Within r²SCAN+rVV10, zinc blende MgSe is found to have a computed least direct gap of 3.31 eV. Experiment gives MgSe (F-43m) a band gap of 4.0 eV (zincblende).